Simulation summary

With TPSS, we obtain for a Ge_{Sb} center (site 2 of 3) in AsGa6P2Sb3 (P3m1) (substituted fraction x = 1/9) (remark: doubtful: it includes the strain energy of another functional's geometry) a substitution energy of 0.18 eV.
Calculations on a (001) slab of CdGe2O6Zn (C2/c) (5.3 Å thin film) with DFT (PBEsol) yield an ionisation energy of 7.00 eV.
With r2SCAN meta-GGA, we obtain for a K_{Ba} center (next to 3 Ba, 12 Mg and 1 Sr) in ordered Ba0.75Sr0.25Mg2 (P3m1) (substituted fraction x = 1/9) a substitution energy of 0.74 eV.
With r2SCAN meta-GGA, we obtain for a (11-20) slab of GaPdSc (P-6m2) (13.1 Å thin film) a work function φ of 4.35 eV.
With r2SCAN meta-GGA, we obtain for a Ge_{Al} center (next to 8 Ir) in Al5Ir4Pt (P4/mmm) (substituted fraction x = 1/20) a length of lattice vector a of 2.915 Å, a lattice parameter c of 16.12 Å, a ⟨dNN⟩ (dopant site, 8-fold coordination) of 2.583 Å and a per-atom volume change ΔV/V0 of 0.403 %.
With HSE12s, we obtain for a (110) slab of AgCl6Rb2Rh (Fm-3m) (14.0 Å thin film) a CBM depth below vacuum of 5.13 eV.
Calculations on a (010) slab of AgGaSe3Zn (Cm) (8.0 Å thin film) with PBEsol+D3(BJ) yield an ionisation energy of 5.65 eV.
With r2SCAN meta-GGA, we obtain for Cu4MnTe4 (I-42m) (remark: doubtful: it includes the strain energy of another functional's geometry) a formation energy from the elements of -0.18 eV per atom.
With r2SCAN meta-GGA, we obtain for the (001) surface of Rb2VSe5 (C2) (9.8 Å film) (remark: not the ground state) a CBM depth below vacuum of 4.01 eV.
With DFT (PBEsol), we obtain for a (10-11) slab of As2S6Sn3 (P-3) (4.4 Å thin film) a CBM depth below vacuum of 4.06 eV.
Calculations on a (11-20) slab of AgCo3Ni2 (P-6m2) (6.4 Å thin film) with r2SCAN meta-GGA yield a D(E) averaged from about 0.2 eV below to about 0.2 eV above EF of 0.845 states/eV per atom, a spin polarisation near the Fermi level of -61.18 % and a largest on-site spin moment of 2.142 μB.
Calculations on a Si_{Sb} center in RuSb3Zr5 (P63/mcm) (substituted fraction x = 1/12) with DFT (PBEsol) yield a D(E) averaged from about 0.4 eV below to about 0.4 eV above EF of 0.697 states/eV per atom.
Calculations on a (100) slab of CsRbS4Sb2 (C2) (11.8 Å thin film) with r2SCAN meta-GGA yield a calculated lowest direct bandgap of 2.143 eV.
With r2SCAN meta-GGA, we obtain for a (100) slab of CdHg2S3 (Imm2) (6.2 Å thin film) an ionisation energy of 5.86 eV.
With MS-B86bl, we obtain for a (110) slab of Cr3Pd2 (I4/mmm) (3.9 Å thin film) a D(E) averaged from about 0.2 eV below to about 0.2 eV above EF of 1.023 states/eV per atom.
With DSH, we obtain for a neutral Vac_{O} center (4-fold site) in Ag2GeIn2O6 (C2/m) (33-atom host supercell) a calculated largest energy gap near the Fermi level of 2.850 eV and a calculated HOMO-LUMO gap of 2.850 eV.